Computed values

| Crystal | Space group | Case | Method | Remark | Result |
|---|---|---|---|---|---|
| CdSb₂O₆ | P3̄1m, #162 | - | r²SCAN+rVV10 | - | compression modulus 135 GPa |
| Y₁₀Rh₃Pd₂₇ | I4/m, #87 | - | r²SCAN | - | calculated density 9.89 g/cm3; signed distance to the hull of all other phases (positive above) 37 meV per atom; atomization energy per atom 5.02 eV/atom; Fermi-level density of states 0.61 per eV per atom |
| TaMnSb | F4̄3m, #216 | - | r²SCAN | - | shear modulus G 79 GPa; Young's modulus E 200 GPa |
| 8H-ZnS | - | (112̄2) surface | r²SCAN | - | E_surf 0.73 J m⁻² |
| Rb₂SiTe₃ | C2/m, #12 | - | r²SCAN+rVV10 | - | calculated density 4.01 g/cm3; signed distance to the hull of all other phases (positive above) 10 meV per atom; atomization energy per atom 3.12 eV/atom |
| Mg₃NiO₄ | P4/m, #83 | - | r²SCAN+U | - | largest local moment 1.60 μ_B; Js 0.00 T; energy of the lowest non-ferromagnetic order relative to the ferromagnetic state -68 meV per magnetic atom |
| K₃Bi₃HfS₈ | R3̄m, #166 | - | r²SCAN+rVV10 | - | shear modulus G 29 GPa; Young's modulus E 72 GPa |
| Cd₂In₂Te₅ | P2₁, #4 | - | r²SCAN+rVV10 | - | shear modulus G 14 GPa; Young's modulus E 36 GPa |
| RbRh4Ge3 | P4/mmm | - | r²SCAN+rVV10 | - | shear modulus G 36 GPa; Young's modulus E 89 GPa |
| NiRu₃Sb₈ | P2/m, #10 | - | r²SCAN | - | shear modulus G 73 GPa; Young's modulus E 181 GPa |
| Y₂GaSi | P2₁/m, #11 | - | r²SCAN | the magnetic order is undecided | largest local moment 0.10 μ_B; Js 0.00 T; Fermi-level spin polarization magnitude 0.00 %; energy of the lowest non-ferromagnetic order relative to the ferromagnetic state -4 meV per magnetic atom |
| ordered Sn₀.₂₅Ge₀.₅Si₀.₂₅ | C2/c, #15 | - | r²SCAN | - | mean atomic volume 24.8 Å^3/atom |
| NdMg₂ | Fd3̄m, #227 | - | r²SCAN | - | shear modulus G 21 GPa; Young's modulus E 54 GPa |
| KSc₅Hf₂Se₁₂ | C2/m, #12 | - | r²SCAN+rVV10 | - | net magnetization 0.00 Bohr magnetons per atom |
| SrCaCrF7 | Pnma | - | r²SCAN+U | - | elongation of the crystal's equilibrium form 1.06; flatness of the minimum-surface-energy crystal shape 1.65; area fraction of the dominant facet family in the Wulff shape 44 %; average surface energy of the equilibrium crystal shape 0.58 J m⁻²; formation energy of a 5-nanometer particle -3.711 eV/atom; sphericity of the Wulff shape 0.88 |
| KNbO₃ | R3̄, #148 | - | r²SCAN | - | computed smallest valence-to-conduction band separation at the same k-point 4.50 eV |
| BiScTe₃ | R3m, #160 | - | r²SCAN | - | calculated density 6.33 g/cm3; signed distance to the hull of all other phases (positive above) 26 meV per atom; atomization energy per atom 3.46 eV/atom |
| PbSbF₇ | P1̄, #2 | - | r²SCAN | - | calculated density 6.06 g/cm3; signed distance to the hull of all other phases (positive above) -27 meV per atom; atomization energy per atom 3.85 eV/atom |
| Li₃Cu₂Al₅S₁₀ | Pna2₁, #33 | - | r²SCAN, without spin-orbit coupling, over all directions | - | electron effective mass 0.46 m_0 |
| IrZn₂Al₄ | Cmcm, #63 | (111) surface, slab: large | r²SCAN | - | ΔE_Cl* (r2SCAN) -1.71 eV; *OH adsorption energy ΔE from r2SCAN -1.81 eV; ΔE(Cl*) − ΔE(OH*) computed with r2SCAN 0.10 eV |
| BiScO4 | Cmmm | - | r²SCAN | - | E_form -2.14 eV/atom |
| CsScO(CN₂) | P4/nmm, #129 | (001) surface | r²SCAN+rVV10 | - | VBM depth below vacuum 2.85 eV |
| Na15AuMo8O32 | C2/m | - | HSE | - | computed Eg^SOC 3.32 eV |
| CoNi8Cu6 | P-3m1 | - | r²SCAN | the magnetic order is undecided | largest local moment 1.99 μ_B; Js 0.55 T; Fermi-level spin polarization magnitude 64 %; energy of the lowest non-ferromagnetic order relative to the ferromagnetic state 0.0 meV per magnetic atom |